crystal; symmetry; system; theory; remark; result
RuAl (ruthenium aluminide); Pm-3m; Ge_Ru at the (110) APB, R = 1/2[1-11], after in-plane sliding away from the ideal structure; PBEsol on r²SCAN geometries; "not checked against measurements; the reference site may not be converged"; segregation energy (on the site nearest the fault plane, negative if bound) -0.076 eV
the Σ5 (001) twist grain boundary in fcc Ir; -; -; RPBE; not checked against measurements; work of separation 4.04 J/m²
4H-SiC(0001), with one OH on each top Si atom; -; ordered monolayer of the silanetriol C8H20O3Si (O-H* + R-Si(OH)3 → O-Si(OH)2R* + H2O, R = octyl), surface density 4.88 molecules per nm², 2 in each cell; rev-vdW-DF2; "this kind of calculation missed its lab check; on the hexagonally stacked one of this polytype's two terraces; such tilts were far too large; the silanes aren't cross-linked"; mean tilt of the tails from the surface normal 29 degrees
(Al, Ta)-codoped t-HfO2 (P42/nmc) with dopants on 12.5% and 12.5% of cation sites, respectively; -; stress-free, Hf24Al4Ta4O64 SQS supercell, one configuration; r²SCAN+rVV10; the tetragonal cell is distorted, and is tetragonal only on average; "effective coordination number of Al 4.5; mean bond length of Al 1.856 Å; effective coordination number of Hf 6.3; mean bond length of Hf 2.109 Å; effective coordination number of Ta 6.0; mean bond length of Ta 2.012 Å"
hexagonal germanium oxide; -; substitutional B impurity at the Ge site (B_{Ge}), charge +1, spin 1, about C1 symmetry, nucleus: Ge with 4 O at 1.73 to 1.81 Å, 3.35 Å from the atom with the most spin; DD-PBE0 on HSE06 geometries; "a lower, rearranged state exists; the isotropic part lacks core polarization"; "isotropic ⁷³Ge hyperfine coupling a 4.99 MHz; axial ⁷³Ge hyperfine coupling b (A∥ = a + 2b) -0.06 MHz"
reaction Ti(N(CH3)2)Cp(NH)* → TiCp(NH)* + N(CH3)2* on N/Ti-terminated TiN(100); -; -; RPBE//rev-vdW-DF2; -; activation barrier from the adsorbed reactant 1.67 eV
amorphous InGaZnO4 with a low mass density of 5.53 g cm⁻³; -; "O atom (bonded to 1 Ga and 3 Zn; to 2 Ga and 2 Zn without the defect; 2.93 Å from the defect) at an O vacancy holding one H (charge -1; as H on metal; the missing O was bonded to 1 In and 2 Zn; nearest metals Zn at 1.2 Å, In at 1.9 Å, Zn at 2.1 Å, Ga at 3.1 Å and Zn at 3.7 Å)"; LAK on r²SCAN geometries; "such values missed their lab check; a learned potential made the glass; metals trap two of the electrons, and in HSE06 such forms are almost never as stable as charge +1; includes a lasting rearrangement of the glass"; quadrupole coupling C_Q of ¹⁷O 2.10 MHz
dipolar dissociation (DD) channel e⁻ + GaF2(NH2) → F⁻ + [GaF(NH2)]⁺ + e⁻ (gas phase); -; -; r²SCAN-D4//ωB97X-D3(BJ); not checked against measurements; thermochemical threshold energy at 0 K 10.01 eV